DFT results

harmonic transition-state theory on rev-vdW-DF2 gives the reaction Al(CH2CHCH2)(N(CH3)2)2* → Al(N(CH3)2)2* + CH2CHCH2* on Al/Co-terminated CoAl(110) (remark: this method missed its lab check on barriers; the program warned about an electronic state) a log10 of the rate constant of the forward reaction in s⁻¹ at 200 °C of 8.7, a log10 of the rate constant of the forward reaction in s⁻¹ at 300 °C of 9.6 and a log10 of the rate constant of the forward reaction in s⁻¹ at 400 °C of 10.3.
RPBE//r²SCAN+rVV10 gives the etch step (*O)3SiF + CH2F2(g) → (*O)2SiF2 + *OCH2F (CH2F2 breaking the Si-O back bond) on hydroxylated (101) surface of α-cristobalite SiO2 with 4.9 single silanol groups nm⁻² (1.63 nm² cell) (remark: r2SCAN+rVV10 missed its lab check on barriers) an activation energy from the adsorbed state of 2.97 eV, a saddle-point energy relative to the separated reactants of 2.95 eV and a barrier height for the reverse reaction of 1.80 eV.
HSE06-D3(BJ)//r²SCAN+rVV10 gives the reaction Al* + TMEDA(g) → Al(TMEDA)* (TMEDA = tetramethylethylenediamine) at a top Al atom (originally bonded to 3 O and 3 F) on F-terminated α-Al2O3(0001) (15.3 F/nm²) (1.37 nm² cell) (remark: not checked against measurements; a state may be metastable) a reaction energy of the ligand's uptake of -0.35 eV.
r²SCAN on r²SCAN+rVV10 geometries predicts that one N2 molecule in amorphous SiCN:H dielectric whose H atomic fraction is 39% (represented by Si36N22C28H54) (at one cell's bottleneck, centred 1.78 Å from the nearest atom of the undisturbed glass, closest contact N to H 2.41 Å) (remark: not checked against measurements; the glass is a bond-switching model; the top is approximate, as no saddle converged) has a bottleneck energy of the easiest permeation path through the glass, relative to the permeant in vacuum of 0.34 eV and a diffusion energy barrier ΔE_diff (top of the easiest pathway through the glass, with the lowest-energy site as zero) of 0.40 eV.
RPBE//rev-vdW-DF2 predicts that the reaction Ru(acac)(CO)* → Ru(CO)* + acac* on Al-terminated RuAl(100) (acac: acetylacetonate) (remark: the top lies below the separated reactants or products) has an ETS − EIS, with the adsorbed reactant as initial state of -0.12 eV.
RPBE//rev-vdW-DF2 gives the process Ti(NH2)F(a) → Ti(HF)(NH)(a) at the N/Ti-terminated TiN(100) surface (remark: probably too high; only an estimate, as no saddle converged; a reactant or product has no intact minimum) an ETS − EIS, with the adsorbed reactant as initial state of 2.76 eV.
r²SCAN+rVV10//rev-vdW-DF2 gives the elementary step CH2C(NH)NH2* → CH2C(N)NH2* + H* at the Ni/Si-terminated (111) surface of NiSi (remark: the same calculation in rev-vdW-DF2 missed its lab check) an ETS − EIS, with the adsorbed reactant as initial state of 1.21 eV.
r²SCAN on HSE06 geometries gives a complex of the O self-interstitial and the O self-interstitial in monoclinic HfO2 [P2_1/c] (charge -1, spin 1/2, about C1 symmetry, nucleus: O with 3 Hf at 2.03 to 2.11 Å and 1 O at 2.27 Å, 2.27 Å from the atom with the most spin) (remark: this charge is never the stable one; in a test radical the isotropic part was over 25% off the all-electron value) a ¹⁷O Fermi contact term of -4.15 MHz and an axial component of the ¹⁷O hyperfine tensor, (A∥ − A_iso)/2 of -5.56 MHz.